First-principles data

Within HISS, substitutional S replacing the dangling-bond N of the Ga3 back-bonded site near a SiO₂–polar Al₀.₂₅Ga₀.₇₅N interface (depth 1.1 Å in the Al₀.₂₅Ga₀.₇₅N, N-polar (000-1) face against SiO₂, interface 2) (remark: one site in one model; not checked against measurements) is found to have a passivation reaction energy (negative if exothermic) exchanging atoms with orthorhombic S8 and N2 molecules (Fermi level at mid-gap of Al0.25Ga0.75N) of -1.56 eV.